hexagonal lanthanum sesquioxide [P-3m1, #164], interstitial molybdenum, μi = μi(pure element) for every species; r2SCAN with HSE06 band edges (remark: a lower state may be missing; not checked against measurements); energy of defect formation with the Fermi level at the gap centre: 2.94 eV; ground-state defect charge for EF − EV = Eg/2: 3 e
gas-phase reaction HfCl4 + SiH3OSiOSiH3 → Hf(SiCl(OSiH3)2)Cl3, second reactant: a molecular model of a twofold Si, which is a silylene; surface modeled: silica; PW6B95-D3(BJ)//ωB97X-D3(BJ) (remark: not checked against measurements); ΔrH(298 K): -37.4 kJ/mol
amorphous HfO2/amorphous SiO2 heterostructure, Si atom (bonded to 3 O at 1.69 to 1.78 Å; 1.5 Å from the defect's centre; 2.1 Å into the amorphous SiO2 from the interface) at an O vacancy (charge -1; spin moment 1 μB; 3.1 Å into the amorphous SiO2 from the interface) in a stack; PBEsol ΔSCF on HSE06 geometries (remark: atoms' shifts narrowly missed their lab check; one small model of the interface; the frozen core made Si's shifts 12% too large in test molecules; not converged with the cell's size); initial-state term of ΔEB(Si 2p) relative to the same atom in the defect-free model: -1.56 eV
4H-SiC [P63mc], Ni on C's site, 4H polytype, quasi-cubic (k) C site, neutral, 1e20 defects/cm³; HSE06 (partly with r2SCAN force constants) + T-matrix and Boltzmann transport (remark: the same calculation in r2SCAN missed its lab check; from a small supercell, whose images affect the defect strongly); mean inverse phonon lifetime at 2 THz from the defect mass difference alone: 0.22 ns⁻¹; mean inverse phonon lifetime at 3 THz from the defect mass difference alone: 1.3 ns⁻¹; mean inverse phonon lifetime at 4 THz from the defect mass difference alone: 5.6 ns⁻¹; mean inverse phonon lifetime at 6 THz from the defect mass difference alone: 76 ns⁻¹; mean inverse phonon lifetime at 8 THz from the defect mass difference alone: 120 ns⁻¹; mean inverse phonon lifetime at 12 THz from the defect mass difference alone: 52 ns⁻¹
the reaction Ti(NH2)Cl* → Ti(HCl)(NH)* on N/Ti-terminated TiN(100); rev-vdW-DF2; breaking N-H bond distance at the TS: 3.09 angstrom; Cl-H bond length in the transition state (forming bond): 1.31 angstrom; magnitude of the TS imaginary frequency with the slab atoms held fixed: 51 1/cm; net charge on the adsorbate at the saddle point (Bader partitioning): 0.15 e; ZPE(TS) − ZPE(reactant state): -0.19 eV
Rh substituting for W in amorphous W4N, average over sites; DFT (r2SCAN) (remark: a learned potential made the glass); net atomic charge of Rh from Bader analysis: -0.76 e; volume assigned to rhodium by Bader partitioning of the charge density: 16.7 Å3; atomic magnetic moment of Rh: 0.0 μ_B; nearest-neighbor distance of Rh: 2.36 angstrom
amorphous In-Ga oxide (In:Ga = 2:1), O atom (bonded to 3 In and 1 Ga at 1.88 to 2.35 Å) (the higher in coupling of 2 such), defect-free, quenched sample 2; LAK on r2SCAN geometries (remark: such values missed their lab check; a learned potential made the glass); ¹⁷O NMR quadrupolar coupling parameter C_Q: 3.22 MHz
titanium disilicide (TiSi2) [Fddd, #70], freestanding [010]-oriented nanowire, 0.44 nm in diameter,, bulk lattice parameters ordered a < b < c, periodic unit Ti3Si6 with 9 atoms; DFT (r2SCAN) (remark: partly reconstructed from the ideal cut; magnetic here, unlike the bulk, perhaps spuriously); average bond length change upon relaxation from the ideal cut: 0.9 %; maximum internuclear distance across the wire: 2.9 angstrom
alpha-quartz silicon(IV) oxide [P3_221, #154], oxygen-site vacancy complexed with oxygen-site fluorine, charge 0, spin 1/2, about C1 symmetry, nucleus: Si with 3 O at 1.62 to 1.63 Å and 1 Si at 2.40 Å, 2.4 Å from the atom with the most spin; r2SCAN on HSE06 geometries (remark: the isotropic part lacks core polarization); ²⁹Si a_iso: -243 MHz; anisotropic part b of the silicon-29 hyperfine interaction (where A∥ = a + 2b): -12.1 MHz
clean AlN(10-10), surface N atom (bonded to 4 Al; 0.1 Å below the adsorbate-free surface's top heavy atom) beside the adsorbed product of the step MoO2Cl2 → MoO2Cl* + Cl*, areal coverage of 1.08 per square nanometer; r2SCAN on r2SCAN+rVV10 geometries (remark: the product may have lower forms); Q_Bader of N (ground state): -2.39 e; N Bader charge (core-hole state, incl. hole charge): -1.75 e
RbBi2 [Fd-3m], r2SCAN structure; HSE06 + Boltzmann transport with a constant mean free path (remark: the same calculation in r2SCAN missed its lab check; without dispersion, so weakly bound layers or chains may lie too far apart); Hall carrier density at 295 K from the absolute value of the average Hall coefficient: 10.9 ×10²² cm⁻³; Hall mobility per nm of mean free path at 295 K: 0.385 cm²/(V s)
zincblende gallium monoarsenide, interstitial ruthenium, charge +2, atom: As with 4 Ga at 2.49 to 2.50 Å and 1 Ru at 2.80 Å, 2.8 Å from the defect; PBEsol ΔSCF on r2SCAN geometries (remark: such values missed their lab check; one k-point can split like atoms by about 0.3 eV); ΔBE(As 3d) vs. defect-free bulk: 0.55 eV
Hf0.5Zr0.5O2:Gd,Ta (12.5 and 12.5 cat%, respectively) in the monoclinic P21/c phase, fully relaxed Hf12Zr12Gd4Ta4O64 supercell, one special quasi-random structure; r2SCAN+rVV10; mean BEC of Gd: 3.99 e; mean BEC of Hf: 5.22 e; mean BEC of Zr: 5.28 e; mean BEC of Ta: 6.26 e; mean BEC of O: -2.61 e
gas-phase addition reaction of CrO2Cl2 with H2 giving Cr(OH)2Cl2; PBE0-D3(BJ)//ωB97X-D3(BJ) (remark: not checked against measurements); ΔrH(298 K): -257.5 kJ/mol
dissociation of adsorbed SiCl2F2 into SiClF2* and Cl* on Si-terminated CoSi2(111); harmonic transition-state theory on RPBE//rev-vdW-DF2; lg(k_rev/s⁻¹) at 300 °C, site-normalised, unit coverages: -1.8; log10 γ at 300 °C, γ = reaction probability per gas-surface collision: -17.1
amorphous Ta2O5 with 4.7 OH/nm², reaction O-[C4H12NSi]* + Ru(EtCp)2 → O-Ru(EtCp)* + [C4H12NSi]EtCp (Ru(EtCp)2 = bis(ethylcyclopentadienyl)ruthenium) at a full inhibitor layer of bis(dimethylamino)dimethylsilane (bound by SiMe2(NMe2)2 + H* → SiC4H12N* + C2H7N; 3.1 per nm²), lateral cell area 1.27 nm², under 10 Pa of gas; transition-state theory on r2SCAN+rVV10 (remark: not checked against measurements; from a constrained structure, not a true saddle; one patch of a glass that a learned potential made; the final products' energy is unknown; the slab has a lower form; with estimated vibrations); lg(r_net / s⁻¹) per site, competing pathways excluded, T = 150 °C: -64.6; lg(r_net / s⁻¹) per site, competing pathways excluded, T = 250 °C: -52.7; lg(r_net / s⁻¹) per site, competing pathways excluded, T = 350 °C: -44.6